Calculations on the band of the Si-O stretch of OH bonded to Hf and Si (one mode per cell) at the reacting site after the step Hf-O-H* + GaMe3 → Hf-O-GaMe2* + CH4 (earlier: HfCl4 binds at O-H and loses Cl as HCl, then H2O replaces the grafted group's Cl with OH, releasing HCl (three times)) on α-cristobalite SiO2(101) with 4.9 single silanols per nm² (1.6 nm² cell) with rev-vdW-DF2 (remark: the product may have lower forms) yield a mean length of the stretching bonds of 1.683 Å.